Formula	Symmetry	Case	Method	E_vac − EF [eV]	experiment
Ta3Tc	P4/mmm	(114) surface	DFT-r2SCAN	3.81	-
PdHg	P213	(110) surface	DFT-r2SCAN	4.48	-
(103)-oriented ErFeIr surface	No. 74	-	DFT-r2SCAN	3.60	-
(331)-oriented LiPdAl₂ surface	No. 225	-	DFT-r2SCAN	3.70	-
(110)-oriented CaPtSi surface	No. 198	-	DFT-r2SCAN	2.92	-
Ir2NiSi	I4/mcm	(112) surface	DFT-r2SCAN	4.97	-
(101)-oriented C49 TiSi₂ surface	No. 63	-	r²SCAN+rVV10	4.29	TiSi2 (Fddd): work function 3.95 eV
(221)-oriented L12 ScAl₃ surface	-	-	r²SCAN+rVV10	4.09	-
(213̄1)-oriented Pd₁₂PtCu₆ surface	No. 148	-	DFT-r2SCAN	4.99	-
LaZnGa3	I4mm	(100) surface	DFT-r2SCAN	3.93	-
GdAl3	P63/mmc	(20-21) surface	DFT-r2SCAN	4.00	-
CrB	Cmcm	(111) surface, no spin	DFT-r2SCAN	5.06	CrB (Cmcm): work function 3.02 eV (extrapolated to 0 K from linear high-temperature dependence)
(001)-oriented Nd₃Te₂ surface	No. 62	-	DFT-r2SCAN	3.08	-
(101)-oriented LiSr₃Pd surface	No. 62	-	DFT-r2SCAN	2.76	-
(210)-oriented MoNiB₂ surface	No. 62	without spin polarization	DFT-r2SCAN	4.85	-
(130)-oriented ScAlGe surface	No. 63	-	DFT-r2SCAN	4.15	-